Simulation summary

| formula | case | functional | remark | result |
|---|---|---|---|---|
| α-cristobalite SiO2(101) with 4.9 Q³ silanols/nm² | O atom (in Cl3H2HfO3Sn; bonded to Sn and Hf; accepting an H bond from O) of the adsorbed product of the step Sn-O-H* + HfCl4 → Sn-O-HfCl3* + HCl (earlier: SnCl4 binds at O-H and loses Cl as HCl, then H2O replaces the grafted group's Cl with OH, releasing HCl (three times)), surface coverage 0.61 nm⁻² | PBEsol ΔSCF on r2SCAN+rVV10 geometries | its lab check passed, but had no case like this; the product may have lower forms | O 1s binding energy (referenced to the vacuum level of the adsorbate-free surface, calibrated to one measured line) 536.82 eV; E_B(O 1s) − E_B(substrate O 1s) -1.12 eV |
| Mo(110) surface with a 1/2 ML (2×1) oxygen overlayer in threefold sites | surface O atom (bonded to 3 Mo, and to Si of the adsorbate; 0.3 Å above the adsorbate-free surface's top heavy atom) beside reacted SiHCl3 (split into Cl2HSi (on O) and Cl (on Mo)), surface coverage 0.89 nm⁻² | RPBE ΔSCF on r2SCAN+rVV10 geometries | its lab check passed, but had no case like this; other products may be lower | Fermi-referenced O 1s XPS binding energy calibrated to a single measured peak 531.85 eV |
| bare (-111) surface of monoclinic ZrO2 | O atom (bonded to C; one of 3 alike) of intact adsorbed Mo(CO)6, surface coverage 0.75 nm⁻² | HSE06 ΔSCF on r2SCAN+rVV10 geometries | its lab check passed, but had no case like this | O 1s binding energy (referenced to the vacuum level of the adsorbate-free surface, calibrated to one measured line) 538.25 eV; E_B(O 1s) − E_B(substrate O 1s) 3.07 eV |
| Si(100)-(2×1), with one OH and one H on each dimer, and every OH on the same side of the row | surface O atom (bonded to 2 Si; 1.4 Å below the adsorbate-free surface's top heavy atom) beside reacted H2O2 (split into 2 × OH (on Si)), coverage 0.85 per nm² | HSE06 ΔSCF on r2SCAN+rVV10 geometries | other products may be lower | O 1s binding energy (referenced to the vacuum level of the adsorbate-free surface, calibrated to one measured line) 535.70 eV |
| amorphous Al2O3 surface at a coverage of 7.2 OH per nm² | O atom (bonded to H and C, and to Al of the surface) of intact adsorbed iPrOH, surface coverage 0.90 nm⁻² | HSE06 ΔSCF on r2SCAN+rVV10 geometries | one small patch, and a learned potential made the glass; the surface is metastable, as it has a lower form | O 1s binding energy (referenced to the vacuum level of the adsorbate-free surface, calibrated to one measured line) 539.47 eV; E_B(O 1s) − E_B(substrate O 1s) 3.48 eV |
| H-terminated Si0.5Ge0.5(100)-(2×1) (one H per dimer atom) | O atom (in O2; bonded to O, and to Si of the surface; one of 2 alike) of reacted O2 (inserted into a surface Si-Si bond), surface coverage 0.82 nm⁻² | r2SCAN ΔSCF on r2SCAN+rVV10 geometries | one random arrangement of the alloy; other products may be lower; less sure, as electrons probably drifted into a level that the hole pulls down | O 1s binding energy (referenced to the vacuum level of the adsorbate-free surface, calibrated to one measured line) 536.31 eV |
| bare RuAl(110) | O atom (in C5CrO5; bonded to C and Cr) of reacted Cr(CO)6 (split into C5CrO5 (on Al and Ru) and CO (on Al and Ru)), coverage 1.00 per nm² | r2SCAN ΔSCF on r2SCAN+rVV10 geometries | its lab check passed, but had no case like this; other products may be lower | Fermi-referenced O 1s XPS binding energy calibrated to a single measured peak 530.95 eV |
| bare (-111) surface of monoclinic HfO2 | O atom (bonded to 2 H, and to Hf of the surface; donating an H bond to O) of intact adsorbed H2O, surface coverage 0.76 nm⁻² | PBEsol ΔSCF on r2SCAN+rVV10 geometries | its lab check passed, but had no case like this; at best metastable, as a reacted form is lower | O 1s binding energy (referenced to the vacuum level of the adsorbate-free surface, calibrated to one measured line) 538.17 eV; E_B(O 1s) − E_B(substrate O 1s) 2.52 eV |
| amorphous InGaZnO4 surface at a coverage of 6.9 OH per nm² | surface O atom (bonded to H and In, and to Al of the adsorbate; 0.2 Å above the adsorbate-free surface's top heavy atom) beside intact adsorbed AlMe2Cl, surface coverage 0.86 nm⁻² | PBEsol ΔSCF on r2SCAN+rVV10 geometries | its lab check passed, but had no case like this; one small patch, and a learned potential made the glass; the surface is metastable, as it has a lower form; a bond of the surface opens | O 1s binding energy (referenced to the vacuum level of the adsorbate-free surface, calibrated to one measured line) 537.23 eV; E_B(O 1s) − E_B(substrate O 1s) 2.59 eV |
| monoclinic HfO2(001) film with TaC(001) top and bottom electrodes | O atom (bonded to 3 Hf at 2.06 to 2.14 Å; 5.4 Å into the monoclinic HfO2(001) from the electrode's outer plane) in a stack | r2SCAN ΔSCF | atoms' shifts narrowly missed their lab check; one small model of the interface; the oxide's binding energies are probably too high | XPS binding energy of O 1s with respect to the Fermi level, calibrated to a single experimental line 531.29 eV |
| OH-terminated 4H-SiC(0001) (one OH per surface Si atom) | surface O atom (bonded to C and Si; 1.1 Å below the adsorbate-free surface's top heavy atom) beside reacted F2 (split into F (on Si) and HF (with H from the slab, with no bond to the surface)), surface coverage 1.02 nm⁻² | r2SCAN ΔSCF on r2SCAN+rVV10 geometries | an idealized termination; other products may be lower | O 1s binding energy (referenced to the vacuum level of the adsorbate-free surface, calibrated to one measured line) 536.57 eV |
| amorphous Ta2O5 surface at a coverage of 4.7 OH per nm² | surface O atom (bonded to Ta, and to Al of the adsorbate; 1.2 Å below the adsorbate-free surface's top heavy atom) beside the adsorbed product of the step O-H* + AlMe3 → O-AlMe2* + CH4, surface coverage 0.79 nm⁻² | r2SCAN ΔSCF on r2SCAN+rVV10 geometries | its lab check passed, but had no case like this; one small patch, and a learned potential made the glass; the surface is metastable, as it has a lower form; the product may have lower forms | O 1s binding energy (referenced to the vacuum level of the adsorbate-free surface, calibrated to one measured line) 534.64 eV; E_B(O 1s) − E_B(substrate O 1s) -0.59 eV; initial-state O 1s chemical shift referenced to the substrate signal -0.87 eV; O 1s XPS shift due to final-state effects, measured from the substrate's own peak 0.28 eV |
| amorphous Al2O3 film with TaN(001) top and bottom electrodes and 4.8 × 10¹⁴ cm⁻² of extra oxygen | O atom (bonded to 3 Al at 1.74 to 1.84 Å; 4.3 Å into the amorphous Al2O3 from the electrode's outer plane) in a stack | LAK ΔSCF on r2SCAN geometries | atoms' shifts narrowly missed their lab check; one small model of the interface; the stack has a lower, rebuilt form; the oxide's binding energies are probably too high | XPS binding energy of O 1s with respect to the Fermi level, calibrated to a single experimental line 531.47 eV |
| monoclinic HfO2(001) film with TaN(001) top and bottom electrodes | O atom (bonded to 4 Hf at 2.16 to 2.30 Å; 4.6 Å into the monoclinic HfO2(001) from the electrode's outer plane) in a stack | PBEsol ΔSCF on r2SCAN geometries | atoms' shifts narrowly missed their lab check; one small model of the interface; the stack has a lower, rebuilt form; the oxide's binding energies are probably too high | XPS binding energy of O 1s with respect to the Fermi level, calibrated to a single experimental line 531.62 eV |
| (111) surface of iridium with 25% of its fcc hollows occupied by oxygen in a 2×2 superstructure | O atom (bonded to H and C; donating an H bond to O) of intact adsorbed acetic acid, surface coverage 0.98 nm⁻² | RPBE ΔSCF on r2SCAN+rVV10 geometries | at best metastable, as a reacted form is lower | Fermi-referenced O 1s XPS binding energy calibrated to a single measured peak 533.14 eV |
| nitrided SiO2 on Si0.75Ge0.25(110) strained to Si | mean line of the regular O atoms inside the amorphous SiO2 in a stack | r2SCAN ΔSCF on HSE06 geometries | one small model of the interface | O 1s BE referenced to the Si0.75Ge0.25 VBM (calibrated to a single experimental peak) 532.56 eV |
| uncovered (111) face of rhodium | O atom (bonded to 3 Rh of the surface) of the adsorbed product of the step OH* → O* + H* (earlier: OH is adsorbed alone), surface coverage 1.01 nm⁻² | PBEsol ΔSCF on r2SCAN+rVV10 geometries | the product may have lower forms | Fermi-referenced O 1s XPS binding energy calibrated to a single measured peak 530.14 eV |
| fluorinated wurtzite ZnO(10-10), with 11.9 F per nm² | surface O atom (bonded to 2 Zn, and to Mo of the adsorbate; 1.7 Å below the adsorbate-free surface's top heavy atom) beside reacted MoO2Cl2 (split into ClMoO2 (on F, O and Zn) and Cl (on Zn)), surface coverage 0.75 nm⁻² | HSE06 ΔSCF on r2SCAN+rVV10 geometries | its lab check passed, but had no case like this; the surface is metastable, as it has a lower form; other products may be lower | O 1s binding energy (referenced to the vacuum level of the adsorbate-free surface, calibrated to one measured line) 538.12 eV; E_B(O 1s) − E_B(substrate O 1s) 0.88 eV |